formula; space group; case; theory; remark; result
gaseous Rh(hfac)(CO)2; -; 10 Pa in 100 Pa of N2, hfac: hexafluoroacetylacetonate; unimolecular rate theory on r2SCAN-D4//PBE0-D3(BJ); the same calculation in ωB97M-V missed its lab check on main-group rates; "log10 of an upper bound on the total one-step unimolecular decomposition rate in s⁻¹ (100 °C) -15.5; log10 of an upper bound on the total one-step unimolecular decomposition rate in s⁻¹ (200 °C) -8.3; log10 of an upper bound on the total one-step unimolecular decomposition rate in s⁻¹ (300 °C) -3.6; log10 of an upper bound on the total one-step unimolecular decomposition rate in s⁻¹ (400 °C) -0.4; temperature at which an upper bound on the total one-step unimolecular decomposition rate reaches 0.01 s⁻¹ 345 °C"
HfCl4 adsorbed on a fluorinated α-Al2O3(0001) surface bearing 5.1 terminal F/nm² and 5.1 bridging F/nm²; -; associative (non-dissociative) adsorption at 0.73 nm⁻²; r2SCAN+rVV10; -; "deformation energy of the surface 1.56 eV; deformation energy of the adsorbate 1.08 eV; interaction energy of the deformed adsorbate and surface -3.75 eV; nonlocal dispersion term of the adsorption energy -0.38 eV; zero-point energy change on adsorption 0.03 eV; highest harmonic wavenumber of the adsorbate 431 cm-1"
gaseous SbOF2; -; name: difluorooxoantimony; r2SCAN-D4//ωB97X-D3(BJ); not checked against measurements; "vertical ionization energy 11.39 eV; vertical electron affinity 3.37 eV; adiabatic electron affinity 3.75 eV; anion vertical detachment energy 4.00 eV"
second intermediate formed during Si–N scission of Si(NH2)3-N(SiH3)2 (Si3N4 cluster model) by aqueous NH3; -; "3 further explicit waters, etchant at 1 mol/L, associative path; at this point: adduct"; B3LYP-D4/C-PCM; -; "Si-N distance (bond to the leaving group) 1.863 Å; Si-O distance (new bond) 1.766 Å; angle between the new bond and the bond to the leaving group 90 degrees"
EI fragmentation ZnCl2(OH2) + e⁻ → [H2O]⁺ + ZnCl2 + 2e⁻ (gas phase); -; -; CCSD(T)//ωB97X-D3(BJ); not checked against measurements; thermochemical threshold energy at 0 K 13.12 eV
P-site-doped InP (F-43m) with 6.1×10²⁰ Te atoms per cm³ (3.12% of that sublattice); -; periodic neutral dopants, pristine r2SCAN+rVV10 cell; r2SCAN; "not checked against measurements; rough, as the carriers share unlike valleys"; "mean linear lattice strain if the cell were freed 0.523 %; linear lattice strain per dopant density 8.53 Å³; calculated change in the band gap from the dopants' lattice strain alone -0.092 eV"
methylated amorphous SiO2 with 2.8 Si-CH3/nm² and 1.4 OH/nm² (model of SiOCH); -; "reaction [C4H9O3P]H* + Ru(EtCp)2 → [C4H9O3P]Ru(EtCp)* + EtCpH (Ru(EtCp)2 = bis(ethylcyclopentadienyl)ruthenium) at a full inhibitor layer of butylphosphonic acid (bound by BuPO3H2 + OH* → PC4H10O3* + H2O; 0.7 per nm²), slab cell with a surface area of 1.45 nm²"; rev-vdW-DF2//r2SCAN+rVV10; "not checked against measurements; one patch of a glass that a learned potential made; the slab may have a lower form"; "transition-state energy (relative to the separated reactants) 1.11 eV; activation barrier (from the adsorbed state) 1.94 eV; reaction energy (from the separated reactants to the adsorbed products) 0.10 eV; reaction energy (from the separated reactants to the separated products) 1.55 eV"
gas-phase dissociative electron attachment e⁻ + SiMe2F → SiMe2⁻ + F; -; -; PBE0-D3(BJ)//ωB97X-D3(BJ); not checked against measurements; thermochemical threshold energy at 0 K 4.99 eV
missing O atom with N added, near the boundary of amorphous HfO2 on amorphous In3GaZn2O8; -; 0.5 angstroms inside the In3GaZn2O8 (amorphous) from interface 2; HSE06; "one site in one model; the defect moves or rebonds away from this site; a lower structure may be missing; includes a wider rearrangement of the stack; not checked against measurements"; "passivation reaction energy (negative if exothermic) exchanging atoms with N2 molecules (Fermi level at mid-gap of amorphous In3GaZn2O8) 3.33 eV; passivation reaction energy (negative if exothermic) from NH3, releasing 3/2 H2 (Fermi level at mid-gap of amorphous In3GaZn2O8) 4.44 eV"
the reaction CCHCHCHCHC* + O* → CCHCHCCHC* + OH* on Rh(111); -; -; r2SCAN+rVV10//rev-vdW-DF2; "not checked against measurements; the slab's lower magnetic state isn't used"; reaction energy (each species adsorbed separately) 0.37 eV
gas-phase ion-pair formation e⁻ + SiF3(Me-amd) → SiF3⁻ + Me-amd⁺ (rearranged) + e⁻; -; Me-amd: N,N'-dimethylacetamidinato; PBE0-D3(BJ)//ωB97X-D3(BJ); not checked against measurements; thermochemical threshold energy at 0 K 10.48 eV
amorphous In-Ga-Zn oxide (In:Ga:Zn = 1:1:4); -; "In atom (bonded to 6 O; 3.96 Å from the defect) at an O vacancy (charge +2; the missing O was bonded to 1 In, 1 Ga and 1 Zn; nearest metals In at 2.2 Å, Zn at 2.3 Å, Ga at 2.8 Å, Zn at 3.1 Å and Zn at 3.4 Å)"; LAK on r2SCAN geometries; "such values missed their lab check, which had only other elements; a learned potential made the glass"; quadrupole coupling C_Q of ¹¹⁵In 151 MHz
gaseous AlCl3(CO); -; name: carbonyltrichloroaluminium; r2SCAN-D4//ωB97X-D3(BJ); not checked against measurements; "vertical ionization energy 10.69 eV; adiabatic ionization energy 10.58 eV; vertical electron affinity 0.56 eV; adiabatic electron affinity 1.80 eV; anion vertical detachment energy 2.84 eV"
beta-ZrF4 (100); -; reaction Zr* + F* + CF3COOH(g) → Zr(CF3COO)* + HF(g) at a top Zr atom (originally bonded to 6 F), A = 1.54 nm² per surface cell; RPBE//r2SCAN+rVV10; not checked against measurements; reaction energy of the ligand's uptake 0.47 eV
4H-SiC(0001), with one H on each top Si atom, after adsorbing 24.4 O per nm²; -; reaction 1/2 O2(g) → O(surface), A = 0.98 nm² per surface cell; RPBE//r2SCAN+rVV10; "r2SCAN+rVV10 missed its lab check on metals; a rebuilt layer, which a real surface needn't reach; on the hexagonally stacked one of this polytype's two terraces"; "mean reaction energy (from zero up to this coverage) -3.22 eV; mean reaction energy (from 12.2 per nm² up to this coverage) -2.65 eV"
SrCu2Ga; R-3m; -; r2SCAN + Boltzmann transport; this method missed its lab check; "phonon-limited resistivity at 373 K (along a) 12.5 μΩ cm; phonon-limited resistivity at 373 K (along c) 120 μΩ cm; phonon-limited resistivity at 373 K (averaged over directions) 17.8 μΩ cm"